We ran HSE06 on r2SCAN geometries on an O atom (bonded to 2 In, 1 Ga and 1 Zn; 3.35 Å from the defect) at an O vacancy with one H 3.5 Å away (charge -1; as H on metal; the missing O was bonded to 2 In and 1 Zn; the metals nearest to the vacant site are In at 1.6 Å, Zn at 1.7 Å, Zn at 1.8 Å, In at 3.6 Å and Zn at 4.0 Å) in amorphous 2:1:2 indium-gallium-zinc oxide (remark: such values missed their lab check; a learned potential made the glass; metals trap two of the electrons, and in HSE06 such forms are almost never as stable as charge +1) and found that its quadrupole coupling C_Q of ¹⁷O is 2.49 MHz.